Computed values

In-site Ca in D019 Ti3In (1 in every 6 substituted) was studied in MVS, where its density of states N(E) averaged over approximately E_F ± 0.4 eV equals 1.030 states/eV per atom.
Within r²SCAN, Ti6MnP2 in P-62m is found to have a density of states N(E) averaged over approximately E_F ± 0.2 eV of 1.087 states/eV per atom.
the BaHg2 (110) surface in Imma (4.3 Å thick) was studied in HSE (remark: doubtful: it includes the strain energy of another functional's geometry), where its surface energy equals 0.5 J/m².
Within r2SCAN+rVV10, a neutral vacancy on the F sublattice in Rb2ReFCl5 in I4mm (36 atoms per supercell) is found to have a net spin magnetisation per cell of 13 μB.
Within r²SCAN, the (110) surface of FeZn2 in I4/mmm (3.6 Å film) is found to have a work function of 4.2 eV.
Within PBEsol+U, the Ca2MnO4 (010) surface in Pbam (9.2 Å thick) is found to have a largest single-site spin moment (m_max) of 3.195 μB.
Within HSE, the A-type La2O3 (10-11) surface (8.9 Å thick) is found to have an electron affinity χ of 0.9 eV. Experimentally, La2O3 (P-3m1) has an electron affinity of 1.9 eV.
the Rh4Ni (100) surface in I4/m (8.8 Å thick) was studied in GGA-PBEsol, where its work function equals 4.8 eV.